DFT results

[r2SCAN] a-InGaZnO₄ cooled at a rate of 3 × 10¹² K/s, O atom (bonded to 1 In, 2 Ga and 1 Zn; to 1 In, 1 Ga and 1 Zn without the defect; 2.77 Å from the defect) at interstitial H (charge -1; as a hydroxyl; nearest metals Zn at 2.5 Å, Zn at 2.6 Å, Ga at 2.7 Å, Zn at 2.8 Å and Ga at 3.2 Å) (remark: not checked against measurements; a learned potential made the glass; metals trap two of the electrons, and in HSE06 such forms are almost never as stable as charge +1; includes a lasting rearrangement of the glass; without the cell's charged background, about 0.2 eV higher per unit of positive charge; with the core hole its sign may differ): ΔEB(O 1s, initial state) with respect to the pristine-film O average = 0.72 eV, O 1s BE shift (initial state only, same atom, defective minus pristine) = 0.72 eV